Computed values

We ran r²SCAN on the (111) face of niobium (Nb) (Im-3m) (film thickness 17.9 Å) (remark: doubtful: it includes the strain energy of another functional's geometry) and found that its surface formation energy is 2.56 J m-2. Experiment gives Nb (Im-3m) a mean surface energy of 2.1 J/m² (high temperature, printed temperature unit doubtful).